When Mg2HgCdSe4 [I-42m] is calculated with strained cells' levels (r²SCAN, without spin-orbit coupling), the electron DP constant is 3.3 eV.
We ran at 0 K, r²SCAN+D4 on SeS (selenium monosulfide) [P3₂21, #154] and found that its largest clamped electro-optic coefficient is 10.33 pm/V, its maximum n³r (clamped) is 127.7 pm/V and its best-direction ratio of clamped n³r to the dielectric constant along the field is 22.89 pm/V.
We ran r2SCAN on Co₃Ni₁₂Ga [Im3̄m, #229] and found that its heat of formation is -0.1 eV atom⁻¹.
When Li₂BeGeS₄ [I4̄, #82] (temperature: 300) is calculated with r2SCAN, the κ_L along c at 300 K (r2SCAN-BTE) is 17.02 W m-1 K-1.